MACE-MPA-0 (machine-learned potential) predicts that tetragonal Ni₂AuCu₃ (P4/mmm) has a mean atomic volume of 12.7 Å³ per atom.
rev-vdW-DF2 gives tetragonal MgCdSi₂As₄ (I-4) (+2.4% uniaxial strain parallel to [110]) a calculated energy band gap of 0.96 eV.